Computed values

According to DFT (LDA), trigonal BaZrP2O8 (space group P-3m1, No. 164) has a formation energy of -3.17 eV/atom.

According to DFT (r2SCAN), monoclinic InAuAs2 (space group P2/m, No. 10) has a lattice constant a of 4.651 Å, a lattice constant b of 3.949 Å, a lattice constant c of 5.077 Å, a density of 8.550 g/cm³, a mean distance to the nearest neighbour of 2.603 Å and a β of the conventional cell of 106.0 °.

At the DFT (PBEsol) level, monoclinic Cu2CdSiO4 (space group C2/m, No. 12) shows a mean electron effective mass of 0.49 m_e.

At the DFT (PBEsol) level, orthorhombic Zn5S2Se3 (space group Imm2, No. 44) (+2.4% axial strain along [010] at fixed cross-section) shows a lowest optical phonon at the zone centre (negative if imaginary) of 56.69 cm⁻¹, a mean electronic relative permittivity of 6.926 and a long-wavelength refractive index (mean over directions) of 2.632.